Calculated properties

MgTaN2 (P4/mmm); DFT (r2SCAN); electrons per atom (filled shells, Ta 5d): 3.1; band centre from the Fermi level (filled shells, Ta 5d): -5.08 eV; electrons per atom (filled shells, N 2p): 4.5; band centre from the Fermi level (filled shells, N 2p): -5.16 eV
TiCo3Al2 (Cmmm); DFT (r2SCAN); resistivity times mean free path along worst axis: 113 ×10⁻¹⁶ Ω m²
Ba4YU3O12 (C2/m); r2SCAN+U; net spin moment (with spin-orbit coupling): 4.73 μB per formula unit
CaScZnGa (F-43m); DFT (r2SCAN); mean Bader charge (Ca): 1.28 e; mean Bader charge (Sc): 1.40 e; mean Bader charge (Zn): -1.07 e; mean Bader charge (Ga): -1.62 e
Ho3FeB7 (Cmcm); DFT (r2SCAN); resistivity times mean free path along worst axis: 52.8 ×10⁻¹⁶ Ω m²; spin polarisation of current: 3 %
PdSn4As2 (C2/m); r2SCAN+rVV10; absorption of a small sphere in water (400 to 700 nm): 13 μm²/μm³; absorption of a small sphere in water (700 to 1350 nm): 5.8 μm²/μm³
BaPb2F6 (C2/m); hybrid DFT (HSE06); calculated least direct gap: 5.17 eV; calculated band gap with spin-orbit coupling: 4.81 eV; calculated least direct gap with spin-orbit coupling: 4.85 eV
YSc2ZrN4 (P2/m); DFT (r2SCAN); plasma frequency: 4.98 eV; rms Fermi velocity: 8.85 ×10⁵ m/s; resistivity times mean free path: 17.6 ×10⁻¹⁶ Ω m²; lowest plasma frequency: 4.80 eV; highest plasma frequency: 5.11 eV; resistivity times mean free path along best axis: 17.1 ×10⁻¹⁶ Ω m²